Simulation summary

According to r2SCAN on HSE06 geometries, a calcium substitutional on aluminum complexed with a missing nitrogen atom in Al1 N1 (charge -1, spin 1/2, about C1 symmetry, nucleus: Al with 4 N at 1.89 to 1.91 Å, 3.02 Å from the atom with the most spin) (remark: the isotropic part lacks core polarization) has a ²⁷Al isotropic hyperfine coupling constant of 14.7 MHz and a ²⁷Al dipolar hyperfine coupling b (A<sub>∥</sub> = a<sub>iso</sub> + 2b) of 1.27 MHz.